DFT results

HSE06 ΔSCF on r2SCAN+rVV10 geometries run on (101)-oriented α-cristobalite SiO2 with a single-silanol surface concentration of 4.9 × 10¹⁴ cm⁻², C atom (in C8H20HfN2; bonded to 2 H, N and C; C-N 1.45 Å, C-C 1.53 Å) of the adsorbed product of the step O-Hf(NEt2)3* + H → O-Hf(NEt2)2* + HNEt2 (earlier: Hf(NEt2)4 binds at O-H and loses NEt2 as HNEt2), coverage 0.61 per nm² (remark: its lab check passed, but had no case like this; the product may have lower forms) finished: core-level C 1s binding energy (from the vacuum level of the adsorbate-free surface, calibrated to one measured line) = 291.05 eV
PBEsol ΔSCF on r2SCAN+rVV10 geometries run on (0001)-oriented α-Al2O3 with its surface hydroxylated to 15.3 bridging OH per nm², C atom (in C8H17Cu2N2; bonded to H, N and 2 C; one of 2 alike) of the adsorbed product of the step O-H* + [Cu(iPr-amd)]2 → O-Cu2(iPr-amd)* + HiPr-amd (iPr-amd = N,N'-diisopropylacetamidinato), coverage 0.73 per nm² (remark: its lab check passed, but had no case like this; the product may have lower forms) finished: core-level C 1s binding energy (from the vacuum level of the adsorbate-free surface, calibrated to one measured line) = 290.33 eV
HSE06 ΔSCF on r2SCAN+rVV10 geometries run on am-HfO2 with a surface OH concentration of 6.7 per nm², C atom (in C4H10O3P; bonded to 3 H and C) of reacted BuPO3H2 (split into C4H10O3P (on Hf) and H (on O)), coverage 0.42 per nm² (remark: its lab check passed, but had no case like this; one small patch, and a learned potential made the glass; other products may be lower) finished: core-level C 1s binding energy (from the vacuum level of the adsorbate-free surface, calibrated to one measured line) = 289.59 eV
r2SCAN ΔSCF on r2SCAN+rVV10 geometries run on hydroxylated anatase TiO2(001), with 4.7 terminal OH per nm², C atom (in C2H4O; bonded to 3 H and C) of reacted MeCHO (turned into C2H5O2 (with OH from the slab, on Ti)), coverage 0.78 per nm² (remark: the real surface's full reconstruction is left out; other products may be lower) finished: core-level C 1s binding energy (from the vacuum level of the adsorbate-free surface, calibrated to one measured line) = 290.13 eV
RPBE ΔSCF on r2SCAN+rVV10 geometries run on bare Cu(111), C atom (bonded to 3 H and Si; one of 3 alike) of intact adsorbed SiMe3(OH), coverage 1.14 per nm² (remark: its lab check passed, but had no case like this; the hole is probably overscreened in this small cell) finished: core-level C 1s binding energy (from the Fermi level, calibrated to one measured line) = 284.33 eV
r2SCAN ΔSCF on r2SCAN+rVV10 geometries run on bare β-Si3N4 (0001) surface, C atom (bonded to 2 H and 2 C; C-C 1.50 to 1.52 Å) of intact adsorbed Ru(EtCp)2, coverage 0.67 per nm² (remark: its lab check passed, but had no case like this; the surface is metastable, as it has a lower form; partly dissociated, with a bond stretched by over 18%) finished: core-level C 1s binding energy (from the vacuum level of the adsorbate-free surface, calibrated to one measured line) = 291.53 eV
PBEsol ΔSCF on r2SCAN+rVV10 geometries run on bare W(110), C atom (bonded to 2 H, C and Ru, and to W of the surface) of intact adsorbed RuCpEt(CO)2, coverage 0.88 per nm² (remark: its lab check passed, but had no case like this) finished: core-level C 1s binding energy (from the Fermi level, calibrated to one measured line) = 284.18 eV
HSE06 ΔSCF on r2SCAN+rVV10 geometries run on bare Ge(100), with buckled dimers (p(2×2)), C atom (bonded to H and 2 C, and to Ge of the surface) of intact adsorbed Pt(MeCp)Me3, coverage 0.78 per nm² (remark: its lab check passed, but had no case like this; partly dissociated, with a bond stretched by over 18%; at best metastable, as a reacted form is lower) finished: core-level C 1s binding energy (from the vacuum level of the adsorbate-free surface, calibrated to one measured line) = 289.24 eV
HSE06 ΔSCF on r2SCAN+rVV10 geometries run on bare AlN(10-10), C atom (bonded to 2 C and F) of intact adsorbed hexafluorobutadiene, coverage 1.08 per nm² (remark: its lab check passed, but had no case like this; at best metastable, as a reacted form is lower; less sure, as electrons probably drifted into a level that the hole pulls down) finished: core-level C 1s binding energy (from the vacuum level of the adsorbate-free surface, calibrated to one measured line) = 292.48 eV
PBEsol ΔSCF on r2SCAN+rVV10 geometries run on hydroxylated wurtzite ZnO(0001), with 5.6 bridging OH per nm², C atom (in C2H3O2; bonded to 3 H and C) of the adsorbed product of the step OH* + AcOH → OAc* + H2O, coverage 0.92 per nm² (remark: the slab has an unscreened polarization field; the slab's own field lowers the top's lines by roughly 0.2 eV against the substrate's; the product may have lower forms) finished: core-level C 1s binding energy (from the vacuum level of the adsorbate-free surface, calibrated to one measured line) = 288.76 eV